Computed values

tetragonal La2Th in No. 139
functional: r2SCAN
imaginary dielectric function ε2 (interband only) at 3 eV: 10
imaginary dielectric function ε2 (interband only) at 5 eV: 3.7

cubic ScRhCu4 in No. 216
functional: r2SCAN
imaginary dielectric function ε2 (interband only) at 3 eV: 11
imaginary dielectric function ε2 (interband only) at 5 eV: 6.4